Calculated properties

orthorhombic Ba2SrGa2 (space group Immm, #71); r2SCAN; DOS at EF: 0.55 per eV per atom
rhombohedral Sr2Mg15Al2 (space group R-3m, #166); r2SCAN; DOS at EF: 0.33 per eV per atom
tetragonal Sr6As3O2 (space group I4/mmm, #139); r2SCAN+rVV10; DOS at EF: 0.50 per eV per atom
orthorhombic Ti6Rh5Cu (space group Immm, #71); r2SCAN; DOS at EF: 0.96 per eV per atom
tetragonal Ti2IrAu (space group P4/mmm, #123); r2SCAN; DOS at EF: 0.85 per eV per atom
orthorhombic Ti6CrFe5 (space group Immm, #71); r2SCAN; DOS at EF: 0.58 per eV per atom
tetragonal MgIrGa (space group I4mm, #107); r2SCAN; DOS at EF: 0.33 per eV per atom
tetragonal NiIr4In5 (space group P4/mmm, #123); r2SCAN; DOS at EF: 0.37 per eV per atom